formula  space group  case  theory  remark  result
Mg$_{3}$SrSiN$_{4}$  I4$_{1}$/a  point defect V$_{Sr}$  HSE06 hybrid DFT  further charges may be stable  transition level above valence band (-1/-2) 0.64 eV; transition level below conduction band (-1/-2) 3.12 eV
MgMoO4·H2O  P-1  Ce on Mg's site  r2SCAN with HSE06 band edges  further charges may be stable  transition level above valence band (+2/+1) 2.36 eV; transition level below conduction band (+2/+1) 3.33 eV; transition level above valence band (+1/0) 4.73 eV; transition level below conduction band (+1/0) 0.96 eV
potassium beryllium phosphate (KBePO$_{4}$)  Pna2$_{1}$  point defect Al$_{Be}$  DD-RSH-CAM  -  transition level above valence band (+1/-1) 8.04 eV; transition level below conduction band (+1/-1) 2.10 eV
indium antimonide (InSb)  -  point defect Sn$_{In}$  HSE06 hybrid DFT  further charges may be stable  transition level above valence band (+1/0) 0.36 eV; transition level below conduction band (+1/0) 0.00 eV
Bi2WO6  Pca21  C on O's site, site 4a at 0.23 0.27 0.85  r2SCAN with HSE06 band edges  -  transition level above valence band (+4/+3) 2.04 eV; transition level below conduction band (+4/+3) 1.32 eV; transition level above valence band (0/-2) 2.55 eV; transition level below conduction band (0/-2) 0.80 eV
ordered W$_{0.5}$Mo$_{0.5}$S$_{2}$  Amm2  point defect Mo$_{i}$  r2SCAN+rVV10 with HSE06 band edges  -  transition level above valence band (+2/+1) 0.27 eV; transition level below conduction band (+2/+1) 1.26 eV; transition level above valence band (+1/0) 0.95 eV; transition level below conduction band (+1/0) 0.58 eV; transition level above valence band (0/-1) 1.27 eV; transition level below conduction band (0/-1) 0.26 eV
GaBiTeO$_{6}$  P312  point defect Sb$_{Te}$  r2SCAN with HSE06 band edges  -  transition level above valence band (0/-1) 0.01 eV; transition level below conduction band (0/-1) 3.57 eV
monoclinic BiZnSr2P  P21/m, No. 11  missing phosphorus atom (v_P)  r2SCAN+rVV10 with HSE06 band edges  further charges may be stable  transition level above valence band (+1/0) 0.83 eV; transition level below conduction band (+1/0) 0.01 eV
hafnium silicate (HfSiO$_{4}$)  I4$_{1}$/amd  Y$_{Hf}$-La$_{Hf}$ associate  PBE0  -  transition level above valence band (0/-1) 0.88 eV; transition level above valence band (-1/-2) 1.23 eV
Tb2S3  Pnma  interstitial Tb  r2SCAN with HSE06 band edges  further charges may be stable; 4f levels left out  transition level above valence band (+3/+2) 1.14 eV; transition level below conduction band (+3/+2) 0.18 eV; transition level above valence band (+2/+1) 1.24 eV; transition level below conduction band (+2/+1) 0.08 eV; transition level above valence band (+1/0) 1.30 eV; transition level below conduction band (+1/0) 0.02 eV
hexagonal tungsten disilicide  P6$_{2}$22  point defect Al$_{Si}$  DD-RSH-CAM  -  transition level above valence band (0/-1) 0.00 eV; transition level below conduction band (0/-1) 0.26 eV
Be$_{2}$Na$_{4}$K$_{2}$O$_{5}$  P4$_{2}$/mnm  point defect V$_{Be}$  r2SCAN with HSE06 band edges  -  transition level above valence band (+2/+1) 0.56 eV; transition level below conduction band (+2/+1) 3.58 eV; transition level above valence band (-1/-2) 3.02 eV; transition level below conduction band (-1/-2) 1.13 eV
cadmium germanium nitride (CdGeN$_{2}$)  Pna2$_{1}$  point defect V$_{Ge}$  HSE06 hybrid DFT  further charges may be stable  transition level above valence band (+2/0) 1.62 eV; transition level below conduction band (+2/0) 0.65 eV
Ti$_{3}$Mg$_{2}$O$_{8}$  P6$_{3}$mc  point defect F$_{O}$, crystallographic site 6c, frac. coords. [0.16, 0.84, 0.27]  HSE06 hybrid DFT  further charges may be stable  transition level above valence band (+1/0) 3.79 eV; transition level below conduction band (+1/0) 0.61 eV
Ca$_{2}$Ge$_{7}$O$_{16}$  P-4b2  point defect V$_{O}$, crystallographic site 8i, (x, y, z) = (0.0, 0.38, 0.25)  HSE06 hybrid DFT  further charges may be stable  transition level above valence band (+2/0) 2.91 eV; transition level below conduction band (+2/0) 2.19 eV
YVO4  Cmcm  interstitial H  DD-RSH-CAM  -  transition level above valence band (+1/0) 3.30 eV; transition level below conduction band (+1/0) 3.50 eV
CuYSe$_{2}$  P2/m  point defect Br$_{Se}$, on the 2m position with fractional coordinates 0.25, 0, 0.67  HSE06 hybrid DFT  further charges may be stable  transition level above valence band (+1/0) 1.58 eV; transition level below conduction band (+1/0) 0.02 eV
lead bromide iodide (PbIBr)  Pnma  point defect H$_{i}$  DD-RSH-CAM  -  transition level above valence band (+1/-1) 2.33 eV; transition level below conduction band (+1/-1) 1.30 eV
ordered InAs$_{0.75}$P$_{0.25}$  Pmm2  point defect P$_{In}$, Wyckoff position 1a (0, 0, 0)  r2SCAN+rVV10 with HSE06 band edges  further charges may be stable  transition level above valence band (+2/+1) 0.60 eV; transition level below conduction band (+2/+1) 0.03 eV
ordered CdTe$_{0.25}$Se$_{0.25}$S$_{0.5}$  I-42m  point defect F$_{Se}$  HSE06 hybrid DFT  further charges may be stable  transition level above valence band (+1/-1) 1.50 eV; transition level below conduction band (+1/-1) 0.09 eV
tetragonal magnesium fluoride  -  point defect Li$_{Mg}$  HSE06 hybrid DFT  further charges may be stable  transition level above valence band (+1/0) 0.45 eV; transition level below conduction band (+1/0) 9.03 eV; transition level above valence band (0/-1) 0.92 eV; transition level below conduction band (0/-1) 8.55 eV
ordered BaSe$_{0.25}$S$_{0.75}$  Cmmm  point defect F$_{Se}$  DD-RSH-CAM  further charges may be stable  transition level above valence band (+1/0) 3.68 eV; transition level below conduction band (+1/0) 0.04 eV
RbNa2TmF6  R3  Ba on Rb's site  DD-RSH-CAM  further charges may be stable; 4f levels left out  transition level above valence band (+1/0) 11.64 eV; transition level below conduction band (+1/0) 1.51 eV; transition level above valence band (0/-1) 11.79 eV; transition level below conduction band (0/-1) 1.36 eV
lanthanum zirconate (La$_{2}$Zr$_{2}$O$_{7}$)  C2/m  point defect Mn$_{Zr}$  r2SCAN with HSE06 band edges  -  transition level above valence band (0/-1) 2.83 eV; transition level below conduction band (0/-1) 2.80 eV; transition level above valence band (-1/-2) 3.67 eV; transition level below conduction band (-1/-2) 1.97 eV
Sr2YAg5S6  C2/m  Y on Sr's site  HSE06 hybrid DFT  further charges may be stable  transition level above valence band (+1/0) 2.26 eV; transition level below conduction band (+1/0) 0.03 eV
ordered AgIn$_{0.5}$Al$_{0.5}$Se$_{2}$  I-4  point defect Cr$_{In}$  r2SCAN+rVV10 with HSE06 band edges  -  transition level above valence band (+1/0) 0.49 eV; transition level below conduction band (+1/0) 1.11 eV; transition level above valence band (0/-1) 1.29 eV; transition level below conduction band (0/-1) 0.32 eV
monoclinic ZrO2  P21/c  O vacancy, site 4e at 0.43 0.17 0.66  r2SCAN with HSE06 band edges  further charges may be stable  transition level above valence band (+2/+1) 3.55 eV; transition level below conduction band (+2/+1) 1.66 eV; transition level above valence band (+1/0) 4.09 eV; transition level below conduction band (+1/0) 1.12 eV
cubic aluminum phosphide  -  point defect V$_{Al}$  HSE06 hybrid DFT  -  transition level above valence band (-2/-3) 1.86 eV; transition level below conduction band (-2/-3) 0.43 eV
skippenite (Bi$_{2}$TeSe$_{2}$)  -  point defect Ni$_{Bi}$  r2SCAN+rVV10 with HSE06 band edges  further charges may be stable  transition level above valence band (+1/-1) 0.21 eV; transition level below conduction band (+1/-1) 0.98 eV; transition level above valence band (-1/-3) 1.13 eV; transition level below conduction band (-1/-3) 0.06 eV
ZnSiAsP  Cc  point defect V$_{P}$  HSE06 hybrid DFT  -  transition level above valence band (+1/-1) 0.91 eV; transition level below conduction band (+1/-1) 0.90 eV
Y$_{4}$N$_{2}$S$_{3}$  Pnnm  point defect S$_{i}$  r2SCAN with HSE06 band edges  further charges may be stable  transition level above valence band (0/-2) 1.40 eV; transition level below conduction band (0/-2) 0.72 eV
Nb$_{4}$SrO$_{11}$  P6$_{3}$22  point defect V$_{O}$, crystallographic site 12i, (x, y, z) = (0.06, 0.44, 0.65)  HSE06 hybrid DFT  further charges may be stable  transition level above valence band (+2/+1) 3.89 eV; transition level below conduction band (+2/+1) 0.31 eV